{"compound": "Al₃GaPAs₃", "space_group": "Pmm2", "system": "neutral As-site vacancy (next to 4 Al), 32-atom cell", "method": "PBEsol+D3(BJ)", "remark": "doubtful: the moment doesn't fit the electron count, so bands are partly filled on this k-mesh", "calculated largest energy gap near the Fermi level [eV]": 0.905, "calculated HOMO-LUMO gap [eV]": 0.000}